rubidium barium iron hydride (RbBaFeH6) in F-43m by r²SCAN → NN Fe–H separation 1.60 Å, NN Ba–H separation 2.87 Å, NN Rb–H separation 2.87 Å
Sr5P2 in C2/c by r2SCAN+rVV10 → NN Sr–P separation 3.07 Å
C10H16Eu2Mo4N2O22 in P1 by r2SCAN+U+rVV10 → NN H–O separation 0.97 Å, NN H–C separation 1.09 Å, NN C–O separation 1.23 Å, NN N–C separation 1.48 Å, NN Mo–O separation 1.70 Å, NN Eu–O separation 2.29 Å
La7ReCl12 in R-3 by r2SCAN+rVV10 → NN La–Re separation 2.81 Å, NN La–Cl separation 2.85 Å